| Compound | Space group | Functional | Electron effective mass [m0] |
|---|---|---|---|
| Tl2PdBr2Cl2 | No. 65 | r²SCAN+rVV10 | 0.75 |
| NaAs | No. 14 | r2SCAN | 0.37 |